Computed values

B1WC run on ScIn3GaN5 [R3m], Al substituting for In (site 1 of 3), 1 in 9 finished: calculated maximum gap around the Fermi energy = 1.638 eV, calculated gap between the highest occupied and lowest unoccupied levels = 1.638 eV
DSH run on β-C2O4Zn, mercury dopant on a zinc site (HgZn), 1/6 substitution finished: calculated maximum gap around the Fermi energy = 7.062 eV, calculated gap between the highest occupied and lowest unoccupied levels = 7.062 eV
mBEEF run on ScAl3C3 [P63/mmc] finished: calculated maximum gap around the Fermi energy = 0.387 eV, calculated gap between the highest occupied and lowest unoccupied levels = 0.387 eV
HSE06 hybrid DFT run on Cs4HClBr2 [P2/m], S substituting for Br (site 2 of 2), 1 in 8 finished: calculated maximum gap around the Fermi energy = 3.082 eV, calculated gap between the highest occupied and lowest unoccupied levels = 1.052 eV, net spin magnetization integrated over the cell = 1 Bohr magnetons
r2SCAN0 run on Hg3SSeTe [Imm2] finished: calculated maximum gap around the Fermi energy = 0.636 eV, calculated gap between the highest occupied and lowest unoccupied levels = 0.636 eV
HSE06 hybrid DFT run on FrNa2P [Pmmn], Sb substituting for P, 1 in 8 finished: calculated maximum gap around the Fermi energy = 0.642 eV, calculated gap between the highest occupied and lowest unoccupied levels = 0.642 eV
r2SCAN meta-GGA run on BaLiP [P63/mmc], neutral fluorine at an interstitial site (F_i), supercell size: 24 atoms (remark: doubtful: the moment doesn't fit the electron count, so bands are partly filled on this k-mesh) finished: calculated maximum gap around the Fermi energy = 1.291 eV, calculated gap between the highest occupied and lowest unoccupied levels = 0.000 eV
HSE06 hybrid DFT run on F2HgTl2 [I4/mmm], neutral thallium self-interstitial (Tl_i), supercell size: 25 atoms finished: calculated maximum gap around the Fermi energy = 1.142 eV, calculated gap between the highest occupied and lowest unoccupied levels = 0.000 eV